With harmonic transition-state theory on rev-vdW-DF2, we obtain for the dissociation of adsorbed RuO₃ into adsorbed RuO₂ and O on Si-precovered Ru(0001) (15.7 Si atoms per nm²) (lateral cell area: 1.02 nm²) (remark: this method missed its lab check on clean surfaces' barriers; the surface itself rearranges; an adsorbed state may be short-lived; the barrier may be far too high, as the path may not begin at the reactant's lowest pose; the layer is metastable; only an estimate, as no saddle converged) a log10 k_fwd (s⁻¹) at 200 °C of 9.5, a log10 k_fwd (s⁻¹) at 300 °C of 10.2 and a log10 k_fwd (s⁻¹) at 400 °C of 10.7. With harmonic transition-state theory on rev-vdW-DF2, we obtain for Co(CO)₃(NO)* → Co(CO)₂(NO)* + CO* on Cl-precovered, Si-terminated CoSi₂(111) (8.1 Cl/nm²) (lateral cell area: 1.12 nm²) (remark: this method missed its lab check on clean surfaces' barriers; the surface itself rearranges; may be too fast, as any rise to the separated fragments isn't counted) a log10 k_fwd (s⁻¹) at 200 °C of -2.4, a log10 k_fwd (s⁻¹) at 300 °C of 0.6, a log10 k_fwd (s⁻¹) at 400 °C of 2.6 and a decadic logarithm of the reactive sticking coefficient at 300 °C in the absence of blocking by the layer of -14.0.